According to PBEsol ΔSCF on r²SCAN+rVV10 geometries, a surface Ru atom (bonded to 9 Ru, and to 2 C of the adsorbate; 0.1 Å above the adsorbate-free surface's top heavy atom; one of 3 alike) beside intact adsorbed benzaldehyde on Ru(0001) (clean surface) (0.99 nm⁻² coverage) (remark: its lab check passed, but had no case like this) has a Ru 3d5/2 binding energy (referenced to the Fermi level, calibrated to one measured line) of 279.72 eV and a Ru 3d5/2 CLS relative to the substrate component of -0.27 eV.

At the RPBE ΔSCF on r²SCAN+rVV10 geometries level, a surface Ru atom (bonded to 6 Al and 4 Ru; level with the surface's top heavy atom; one of 8 alike) of bare RuAl(110) surface (remark: its lab check passed, but had no case like this; its calibration, in a metal, may not carry over) shows a Ru 3d5/2 binding energy (referenced to the Fermi level, calibrated to one measured line) of 278.57 eV.